Simulation summary

[r2SCAN] CsYO2 (space group P63/mmc): ab-plane hole mass = 3.4 m_0, m_h* (∥ c) = 0.99 m_0
[r2SCAN+U] strontium cobalt tungstate (space group C2/m, monoclinic): Co quadrupolar coupling magnitude = 105 MHz, maximum cobalt nuclear quadrupole resonance (NQR) frequency = 22.5 MHz, V_zz(W) = 2.54 ×10²¹ V/m², electric field gradient asymmetry η at the tungsten nucleus = 0.51